First-principles data

r2SCAN+rVV10 gives the reaction SiCl4(g) → SiCl3* + Cl* (dissociative adsorption) at neighbouring atoms of two dimers in one row (bare Si and bare Si) on otherwise hydrogen-terminated Si(001) 2x1 surface (in-plane supercell area 2.36 nm²) (remark: this method missed its lab check on barriers) an Ea (relative to the adsorbed state) of 0.46 eV, a relative energy of the transition state (zero = separated reactants) of 0.09 eV, a reverse activation energy of 2.71 eV and an overall energy barrier (largest rise from any state to a later one) of 0.46 eV.
r2SCAN+rVV10 gives the etch step (*Ge)2(*GeH)Ge(CH3) + HCl(g) → (*Ge)2GeCl(CH3) + *GeH2 (HCl breaking the Ge-Ge dimer bond) on H-terminated Ge(100)-(2×1) (one H per dimer atom) (A_cell = 1.28 nm²) (remark: this method missed its lab check on barriers) a forward barrier from the adsorbed state of 1.23 eV, a transition state energy ETS referenced to the free reactants of 1.06 eV, a reverse activation energy of 1.50 eV and an overall energy barrier (largest rise from any state to a later one) of 1.23 eV.
rev-vdW-DF2//r2SCAN+rVV10 gives the reaction O-GaEt2* + O3 → O-GaEt(CH2CH2-OOOH)* (oxidant's insertion; following O-H* + GaEt3 → O-GaEt2* + C2H6; the grafted Ga is bonded to one O and one OH of the surface) on α-cristobalite SiO2(101) with 4.9 single silanols per nm² (1.63 nm² cell) (remark: not checked against measurements; a higher saddle may lie on the way; a lower path may exist; an electron probably moves on adsorption; its electronic state is in doubt; one determinant describes ozone poorly; the surface has already gained unpaired spins) an Ea (relative to the adsorbed state) of 0.65 eV.
r2SCAN on r2SCAN+rVV10 geometries predicts that the reaction Ga-O + NH3 → Ga-NH2 + H-O of one molecule with one Ga-O bond in amorphous Ga2O3 (at one 1.88 Å bond picked as typical, with the attacked Ga bonded to 4 O, and the leaving O to 3 Ga at angles of 123° and 136° to the bond) (remark: barely checked against measurements; a learned potential made the glass; other bonds change too; probably about 0.2 eV too low, to judge by coupled cluster on molecules; the search is unsure in glasses with a metal; includes the molecule's move from another atom, where it may react more easily; the attacked bond doesn't fully break) has a reaction barrier measured from the molecule's most stable state beside the bond of 1.53 eV.
RPBE//r2SCAN+rVV10 predicts that the reaction O-InMe2* + O3 → O-InMe(OOOMe)* (oxidant's insertion; following O-H* + InMe3 → O-InMe2* + CH4; the grafted In is bonded to one O and one OH of the surface) on hydroxylated bixbyite In2O3(111), with 3.4 bridging OH per nm² (1.78 nm² cell) (remark: not checked against measurements; a barrierless path may exist; one determinant describes ozone poorly; the saddle may be that of another motion; the surface has already gained unpaired spins) has an Ea (relative to the adsorbed state) of 0.03 eV.
HSE06-D3(BJ)//r2SCAN+rVV10 with a ωB97M-V cluster correction predicts that the etch step (*N)2(*NH)SiH + HF(g) + NH3(g) → (*N)2(*NH)SiF + H2(g) + NH3(g) (HF replacing H, with NH3 as the proton's relay) on β-Si3N4(0001) with 6.0 Si-H and 6.0 NH per 100 Å² (A_cell = 1.50 nm²) (remark: r2SCAN+rVV10 missed its lab check on barriers; a higher saddle may lie on the way; the saddle covers only part of the step) has a forward barrier from the adsorbed state of 1.54 eV, a transition state energy ETS referenced to the free reactants of 0.50 eV and an energy barrier for the back reaction from the adsorbed product complex of 2.39 eV.
RPBE//r2SCAN+rVV10 predicts that the etch step CH3F(g) → CH3 (on 1 Ge) + F (on 1 Si) (CH3F breaking its C-F bond) on Si0.5Ge0.5(100)-p(2×2) buckled-dimer surface, no adsorbates (A_cell = 1.22 nm²) (remark: not checked against measurements; one random arrangement of the alloy) has a forward barrier from the adsorbed state of 0.36 eV, a transition state energy ETS referenced to the free reactants of 0.53 eV, a reverse activation energy of 2.93 eV and an overall energy barrier (largest rise from any state to a later one) of 0.53 eV.